First-principles data

Task: estimate the r²SCAN result for tetragonal CoZn<sub>3</sub> in I4/mmm, No. 139.
Answer: average Bader charge of Co -0.15 e and average Bader charge of Zn 0.05 e

Q: What does r²SCAN give for hexagonal HfMnNi<sub>6</sub> in P6<sub>3</sub>/mmc, No. 194?
A: The average Bader charge of Hf is 1.57 e, the average Bader charge of Mn is 0.75 e and the average Bader charge of Ni is -0.39 e.

Task: estimate the r²SCAN result for BaBiBS4 in P21/m.
Answer: average Bader charge of Ba 1.52 e, average Bader charge of Bi 1.42 e, average Bader charge of B 1.62 e and average Bader charge of S -1.14 e

Q: What does r²SCAN give for Mg3Rh2Zn4 in C2/m?
A: The average Bader charge of Mg is 1.56 e, the average Bader charge of Rh is -1.61 e and the average Bader charge of Zn is -0.37 e.

Q: What does r²SCAN give for tetragonal BaCa<sub>2</sub>LaRh in P4/mmm, No. 123?
A: The average Bader charge of Ba is 0.58 e, the average Bader charge of Ca is 1.10 e, the average Bader charge of La is 0.51 e and the average Bader charge of Rh is -3.01 e.

Task: estimate the r2SCAN+rVV10 result for tetragonal BaAuSe<sub>2</sub> in P4mm, No. 99.
Answer: average Bader charge of Ba 1.47 e, average Bader charge of Au 0.04 e and average Bader charge of Se -0.75 e

Q: What does r2SCAN+U give for orthorhombic SrNi<sub>2</sub>Ti<sub>2</sub>O<sub>7</sub> in Fmm2, No. 42?
A: The average Bader charge of Sr is 1.65 e, the average Bader charge of Ni is 1.31 e, the average Bader charge of Ti is 2.35 e and the average Bader charge of O is -1.28 e.

Task: estimate the r2SCAN+rVV10 result for orthorhombic HgIn<sub>4</sub>Te<sub>3</sub> in Pmn2<sub>1</sub>, No. 31.
Answer: average Bader charge of Hg -0.50 e, average Bader charge of In 0.65 e and average Bader charge of Te -0.70 e

Q: What does r²SCAN give for tetragonal Y<sub>2</sub>TaRh<sub>4</sub>Ge<sub>3</sub> in P-4m2, No. 115?
A: The average Bader charge of Y is 1.78 e, the average Bader charge of Ta is 1.17 e, the average Bader charge of Rh is -1.06 e and the average Bader charge of Ge is -0.17 e.

Q: What does r²SCAN give for orthorhombic Ba<sub>2</sub>TaN<sub>3</sub> in Cmcm, No. 63?
A: The average Bader charge of Ba is 1.41 e, the average Bader charge of Ta is 2.36 e and the average Bader charge of N is -1.73 e.

Q: What does r²SCAN give for rhombohedral Zn<sub>2</sub>AlCr<sub>3</sub>Se<sub>8</sub> in R-3m, No. 166?
A: The average Bader charge of Zn is 0.84 e, the average Bader charge of Al is 2.24 e, the average Bader charge of Cr is 1.29 e and the average Bader charge of Se is -0.97 e.

Q: What does r2SCAN+U+rVV10 give for monoclinic TlCaMnBr<sub>5</sub> in C2/c, No. 15?
A: The average Bader charge of Tl is 0.73 e, the average Bader charge of Ca is 1.57 e, the average Bader charge of Mn is 1.32 e and the average Bader charge of Br is -0.72 e.